Calculated properties

r2SCAN gives volume diffusion of bromine in rhodium (remark: this method missed its lab check) a migration barrier of the pair of substitutional Br and a vacancy on Rh sites of 2.19 eV.